## ZnRu2O6 [P321, trigonal], ruthenium-99 Mössbauer spectra
r2SCAN results
average Mössbauer isomer shift (IS) referenced to ruthenium metal: -0.02 mm/s

## V4WRu3 [Pmmm], 99Ru Mössbauer spectrum
r2SCAN results
average Mössbauer isomer shift (IS) referenced to ruthenium metal: 0.08 mm/s

## W2Ru3Ir3 [Pm, monoclinic], ruthenium-99 Mössbauer spectra
r2SCAN results
average Mössbauer isomer shift (IS) referenced to ruthenium metal: -0.06 mm/s

## Ti2Ru3As2 [R3m, rhombohedral], ruthenium-99 Mössbauer spectra
r2SCAN results
average Mössbauer isomer shift (IS) referenced to ruthenium metal: -0.47 mm/s

## Ru5Ga4Ge [P4/mmm], 99Ru Mössbauer spectrum
r2SCAN results
average Mössbauer isomer shift (IS) referenced to ruthenium metal: -0.60 mm/s

## La3Ni2Ru4 [P-1, triclinic], ruthenium-99 Mössbauer spectra
r2SCAN results
average Mössbauer isomer shift (IS) referenced to ruthenium metal: 0.11 mm/s

## Zr3Ru4Zn [P4/mmm], 99Ru Mössbauer spectrum
r2SCAN results
average Mössbauer isomer shift (IS) referenced to ruthenium metal: -0.19 mm/s

## V4FeRu5 [P4/mmm, tetragonal], ruthenium-99 Mössbauer spectra
r2SCAN results
average Mössbauer isomer shift (IS) referenced to ruthenium metal: 0.03 mm/s

## Y2ZrRu3 [Cmmm, orthorhombic], ruthenium-99 Mössbauer spectra
r2SCAN results
average Mössbauer isomer shift (IS) referenced to ruthenium metal: -0.14 mm/s

## Ti3Ru4Ga [R-3m, rhombohedral], ruthenium-99 Mössbauer spectra
r2SCAN results
average Mössbauer isomer shift (IS) referenced to ruthenium metal: -0.16 mm/s

## Ru5InSi4 [P4/mmm, tetragonal], ruthenium-99 Mössbauer spectra
r2SCAN results
average Mössbauer isomer shift (IS) referenced to ruthenium metal: -0.48 mm/s

## YZrRu6B4 [Pmmm, orthorhombic], ruthenium-99 Mössbauer spectra
r2SCAN results
average Mössbauer isomer shift (IS) referenced to ruthenium metal: -0.16 mm/s

## Hf3MnRu4 [P4/mmm, tetragonal], ruthenium-99 Mössbauer spectra
r2SCAN results
average Mössbauer isomer shift (IS) referenced to ruthenium metal: -0.14 mm/s

## Zr5NbRu6 [Immm, orthorhombic], ruthenium-99 Mössbauer spectra
r2SCAN results
average Mössbauer isomer shift (IS) referenced to ruthenium metal: -0.04 mm/s

## V4CoRu5 [P4/mmm], 99Ru Mössbauer spectrum
r2SCAN results
average Mössbauer isomer shift (IS) referenced to ruthenium metal: 0.03 mm/s

## Cu2Ru3O8 [C2/m], 99Ru Mössbauer spectrum
r2SCAN results
average Mössbauer isomer shift (IS) referenced to ruthenium metal: -0.25 mm/s

## Ta6Ru5Rh [C2/m, monoclinic], ruthenium-99 Mössbauer spectra
r2SCAN results
average Mössbauer isomer shift (IS) referenced to ruthenium metal: 0.01 mm/s

## Nb5FeRu10B4 [P4/m, tetragonal], ruthenium-99 Mössbauer spectra
r2SCAN results
average Mössbauer isomer shift (IS) referenced to ruthenium metal: -0.12 mm/s

## V2Ru3Ga [P4/mmm, tetragonal], ruthenium-99 Mössbauer spectra
r2SCAN results
average Mössbauer isomer shift (IS) referenced to ruthenium metal: -0.13 mm/s

## ScRu5Ga6 [Immm, orthorhombic], ruthenium-99 Mössbauer spectra
r2SCAN results
average Mössbauer isomer shift (IS) referenced to ruthenium metal: -0.61 mm/s

## NbRuSi [Ima2], 99Ru Mössbauer spectrum
r2SCAN results
average Mössbauer isomer shift (IS) referenced to ruthenium metal: -0.21 mm/s

## Hf2Ru5AlB2 [P4/mbm, tetragonal], ruthenium-99 Mössbauer spectra
r2SCAN results
average Mössbauer isomer shift (IS) referenced to ruthenium metal: -0.22 mm/s

## MnRu6Al5 [Cmmm, orthorhombic], ruthenium-99 Mössbauer spectra
r2SCAN results
average Mössbauer isomer shift (IS) referenced to ruthenium metal: -0.33 mm/s

## V5Ru6As [Immm, orthorhombic], ruthenium-99 Mössbauer spectra
r2SCAN results
average Mössbauer isomer shift (IS) referenced to ruthenium metal: -0.07 mm/s